Calculated properties

Formula  Space group  System  Functional  Remark  Result  expt.
CdHgSe2  P3m1  -0.5% biaxial strain in the (0001) plane  HSE06 hybrid DFT  -  theoretical Eg^dir 0.588 eV  -
orthorhombic Fe2La3NiZn  Amm2, orthorhombic  -  DFT (PBE)  -  magnetization M 0.0 μB per atom  -
rhombohedral AsBGaSb  R3m, rhombohedral  at 1 GPa  DFT (PBE)  -  mass per unit volume 5.756 g/cm^3; average distance from each atom to its closest neighbor 2.269 Å; B-site bond length averaged over the 4 nearest neighbours 2.104 Å  -
rhombohedral InSbSe2Te  R3m, rhombohedral  -  HSE03  doubtful: the step to a band edge, which was taken from another method's bands, may not hold here  theoretical Eg^dir 0.479 eV  -
Ge3C  P-4m2  -  DFT-LDA  -  E_f 0.6 eV per atom  -
monoclinic NbO8ScTaY  P2, monoclinic  -  DFT (PBEsol)  -  mean atomic volume 12 A^3/atom  -
paraelectric lithium tantalate  -  -  PBE0@PBE  -  theoretical bandgap 5.8 eV  LiTaO3 (R3c): band gap 4.7 eV
YGaAl2N4  P-42m  -  DFT-LDA  -  mean atomic volume 12 A^3/atom  -
fluorite-type cobalt disilicide  Fm-3m, cubic  -  DFT (PBEsol)  -  density of states within about 0.2 eV of the Fermi energy 0.339 states/eV per atom; average electron speed at the Fermi level 7.559 10⁵ m/s; VRH shear modulus G 72.93 GPa; Hill Young's modulus EH 194.5 GPa; elastic tensor component C11 262.2 GPa; elastic tensor component C12 160.9 GPa  Young's modulus 160 GPa, C11 225 GPa (single crystal, 298 K, ultrasonic), C12 138 GPa (single crystal, 298 K, ultrasonic)
orthorhombic NbSi8V2W  Pmmm, orthorhombic  at 8 GPa  DFT (PBE)  -  lattice parameter a 3.150 Å; unit cell dimension b 6.320 Å; lattice parameter c 7.843 Å; mass per unit volume 6.416 g/cm^3; average distance from each atom to its closest neighbor 2.540 Å; shortest Si–neighbor distance in the first coordination shell 2.482 Å  -
orthorhombic ordered Hf0.25Ti0.75O2  Pmmm, orthorhombic  +0.8% uniaxial strain along [010]  r2SCAN meta-GGA  -  energy relative to the unstrained structure 0.786 meV per atom; tension-positive uniaxial stress 3.205 GPa  -
monoclinic Ag2Au3Sn  C2/m, monoclinic  -2.4% biaxial strain in the (001) plane  DFT (PBEsol)  -  distance from Au to its farthest first-shell neighbor 2.992 Å; out-of-plane strain normal to (001) 2.357 %  -